Calculated properties

- Ca2O4V (010) surface (space group Pbam), 9.2 Å thick: PBEsol valence band maximum below the vacuum level 2.41 eV
- PbSe5Sn4 (100) surface (space group C2/m), 18.3 Å thick: PBEsol (remark: doubtful: the cells may differ in a second way, such as a distortion that only some of them made, so their differences needn't come from the stated change) valence band maximum below the vacuum level 4.43 eV
- Y2Ge3N4O3 (space group P-421m), (100) surface, 3.9 Å film: r2SCAN+D3(BJ) valence band maximum below the vacuum level 4.87 eV
- ordered Li3As0.5Sb0.5 (11-20) surface (space group P-6m2), 4.5 Å thick: PBEsol valence band maximum below the vacuum level 3.40 eV
- titanium trisulfide (space group Cmcm), two-dimensional (2D) nanosheet, 3-layer: HSE06+D3 valence band maximum below the vacuum level 5.72 eV
- Al3B2As5 (space group Imm2), (100) surface, 3.7 Å film: GAM valence band maximum below the vacuum level 5.33 eV
- Mo2Se5TeV, two-dimensional (2D) nanosheet: HSEsol (remark: doubtful) valence band maximum below the vacuum level 5.87 eV
- Pb4SSeTe2 (010) surface (space group Cm), 11.0 Å thick: sX-LDA valence band maximum below the vacuum level 4.95 eV